formula  space group  theory  remark  energy of mixing ΔE_mix (reference states: TaC and WC, both in space group Fm-3m) [meV/atom]
TaWC2  P4/mmm  PET-OMAD-S (machine-learned potential)  doubtful: the cell and its end members may not have kept one structure  3.981